Simulation summary

Si(100)-(2×1), with one H on each dimer atom, etch step (*Si)2(*SiH)SiH + NH3(g) → (*Si)2SiH(NH2) + *SiH2 (NH3 breaking the Si-Si dimer bond), 1.18 nm² cell by transition-state theory on ωB97M-V//r2SCAN+rVV10 (remark: r2SCAN+rVV10 missed its lab check on barriers) => log10(rate/s⁻¹) per free site, from the gas at 1 Torr and 25 °C -12.1, log10(rate/s⁻¹) per free site, from the gas at 1 Torr and 250 °C -5.6, log10(rate/s⁻¹) per free site, from the gas at 1 Torr and 600 °C -2.0, log10 of the kinetic constant in s⁻¹ for the adsorbed molecule passing over the barrier at 25 °C -6.3, log10 of the kinetic constant in s⁻¹ for the adsorbed molecule passing over the barrier at 250 °C 1.5